First-principles data

When tetragonal Al₄As₂NP (space group P-4m2) is calculated with DFT-PBEsol (remark: doubtful), the mean electronic dielectric constant ε∞ is 9.851 and the directionally averaged long-wavelength refractive index is 3.139.

When monoclinic Ge₂Sb₂Se₅ (space group Cm) (+1.5% uniaxial strain along [100]) is calculated with HSEsol (remark: doubtful: the cells may differ in a second way, such as a distortion that only some of them made, so their differences needn't come from the stated change), the computed direct band gap is 0.322 eV.

We ran DFT-r2SCAN on orthorhombic Ag₄MnPd₃ (space group Immm) and found that its ΔEf is -0.18 eV per atom.

We ran DFT-r2SCAN on rhombohedral B₂O₆PtSr (space group R-3) (-1.2% biaxial strain in the (0001) plane) and found that its computed band gap Eg is 2.71 eV.

When rhombohedral NaScTe₂ (space group R-3m) is calculated with DFT (LDA), the ΔEf is -1.20 eV per atom.

When AgCNS (space group C2/c) (+4.5% shear strain between [100] and [010]) is calculated with evGW0@r2SCAN, the computed direct band gap is 4.193 eV.

We ran vdW-DF-cx on tetragonal Al₄Ba₂Ga₃Ge (space group P-4m2) (+3% biaxial strain in the (001) plane) and found that its computed band gap Eg is 0.00 eV.

We ran DFT-r2SCAN on tetragonal Pd₃Pt₂ (space group I4/mmm) and found that its near-Fermi-level density of states (DOS, window half-width ≈ 0.2 eV) is 1.886 states/eV per atom, its shear modulus (VRH average) is 51.74 GPa, its Young's modulus (Voigt–Reuss–Hill average) is 143.9 GPa, its elastic constant C11 is 309.4 GPa, its elastic constant C12 is 159.4 GPa and its elastic constant C13 is 196.4 GPa.